Computed values

With DFT (r2SCAN), we obtain for PaRuGa<sub>2</sub> in #63 a spin polarization P of the electric current (P < 0 for minority spin) of 0.0 %. With DFT (r2SCAN), we obtain for YCo2Ge2 in I4/mmm a spin polarization P of the electric current (P < 0 for minority spin) of 0.0 %, a minimum plasma energy ħω_p over all directions of 3.19 eV, an intraband plasma frequency maximised over crystal directions of 5.06 eV, a ρ × λ of 15.4 10⁻¹⁶ Ω m², a ρλ product along the best axis of 10.3 10⁻¹⁶ Ω m² and a highest ρλ among the transport axes of 20.5 10⁻¹⁶ Ω m².